Calculated properties

At the DFT-r2SCAN level, Hf2Ge [I4/mcm] shows a N(E) within ~0.2 eV of EF of 0.325 states/eV per atom, an intraband plasma frequency ωp (isotropic average) of 3.796 eV, a ħω_p,ab of 2.872 eV, a c-axis Drude plasma frequency of 5.169 eV, an orientation-averaged ρλ product of 18.95 10⁻¹⁶ Ω m² and an in-plane ρ0 × λ (⊥ c) of 30.10 10⁻¹⁶ Ω m². At the DFT-PBEsol level, KBrF2 [C2/m] shows a density ρ of 2.726 g/cm3, an average nearest-neighbour interatomic distance of 2.154 angstrom and an average bond length from Br to its 2 closest atoms of 1.979 angstrom.